First-principles data

gaseous Sn(allyl)Me3, name: (allyl)trimethyltin by ωB97X-D3(BJ) => shortest Sn-C distance (center to ligand) 2.134 Å, longest Sn-C distance (center to ligand) 3.844 Å, smallest C-Sn-C angle 110 degrees, largest C-Sn-C angle 111 degrees, smallest C-Sn-allyl angle 90 degrees, largest C-Sn-allyl angle 135 degrees
gaseous SnMe3(dmp), name: (3-dimethylaminopropyl)trimethyltin by ωB97X-D3(BJ) => shortest Sn-C distance (center to ligand) 2.137 Å, longest Sn-C distance (center to ligand) 2.152 Å, Sn-N distance 3.104 Å, smallest C-Sn-C angle 103 degrees, largest C-Sn-C angle 115 degrees, smallest C-Sn-N angle 70 degrees
gaseous SnMe3(nBu) by PBE0-D3(BJ) => shortest Sn-C distance (centre to ligand) 2.151 Å, longest Sn-C distance (centre to ligand) 2.164 Å, intrinsic atomic orbital charge on the central Sn 1.16 e, Bader charge on the central Sn 1.59 e
gaseous Sn(allyl)2 by PBE0-D3(BJ) => shortest Sn-C distance (centre to ligand) 2.254 Å, longest Sn-C distance (centre to ligand) 4.102 Å, intrinsic atomic orbital charge on the central Sn 0.54 e, Bader charge on the central Sn 0.84 e